Simulation summary

Calculations on v_Si in CaGeSiO5 (C2/c, No. 15) with r2SCAN with HSE06 band edges yield an unpaired-spin count for q = -4 of 0.00.
With r2SCAN+rVV10 with HSE06 band edges, we obtain for Nb_Hf in CsAgHfTe3 (P21/m, No. 11) an unpaired-spin count for q = 0 of 1 and an unpaired-spin count for q = -1 of 2.
Calculations on Ni_Sn in BaZnSnS4 (Fdd2, No. 43) (16b site (0.07, 0.38, 0.29)) with r2SCAN+rVV10 with HSE06 band edges (remark: further charges may be stable) yield an unpaired-spin count for q = +2 of 4, an unpaired-spin count for q = +1 of 1, an unpaired-spin count for q = -1 of 3 and an unpaired-spin count for q = -2 of 2.
With r2SCAN with HSE06 band edges, we obtain for C_O in NaCl-type SrO (remark: further charges may be stable) an unpaired-spin count for q = +4 of 0.00, an unpaired-spin count for q = 0 of 2, an unpaired-spin count for q = -1 of 1 and an unpaired-spin count for q = -2 of 0.00.